| Compound | Symmetry | Case | Functional | Result |
|---|---|---|---|---|
| Ga$_3$Al$_3$Sb$_2$PAs$_3$ | Cm, #8 | uniaxial strain ε = -3% along [100] | evGW0@PBEsol | calculated smallest direct gap 1.623 eV |
| Sr$_2$CdZnO$_2$Se$_2$ | P3m1, #156 | - | PBEsol | calculated smallest direct gap 1.537 eV |
| InSbS$_2$ | R3m, #160 | -0.75% equibiaxial strain in (0001) | HSE06 | calculated smallest direct gap 0.877 eV; reciprocal of the direction-averaged inverse hole effective mass 0.521 mₑ |
| C$_{10}$H$_{10}$Au$_2$Cl$_2$N$_2$Se$_2$ | P$\bar{1}$, #2 | - | r²SCAN+D3(BJ) | calculated smallest direct gap 1.980 eV |